First-principles data

Ni$_4$Co$_3$V [I4/mmm, no. 139], (100) facet, 6.9 Å thick layer | DFT (PBEsol) (remark: doubtful) | mean density of states in a window of roughly ±0.2 eV centred on E$_F$ 1.253 states/eV per atom | spin polarisation near the Fermi level -52.85 % | maximum local spin moment 1.869 μ_B